NbTa₅As₂P₄ in P1 / HSE06 (remark: doubtful: it includes the strain energy of another functional's geometry) / energy of mixing from Nb3AsP2 and Ta3AsP2 in the Fdd2 structure -1.011 meV/atom
Nb₅TaAs₂P₄ in P1 / HSE06 (remark: doubtful: it includes the strain energy of another functional's geometry) / energy of mixing from Nb3AsP2 and Ta3AsP2 in the Fdd2 structure -1.399 meV/atom
NbTa₂AsP₂ in Cc / r2SCAN+SOC / energy of mixing from Nb3AsP2 and Ta3AsP2 in the Fdd2 structure -0.371 meV/atom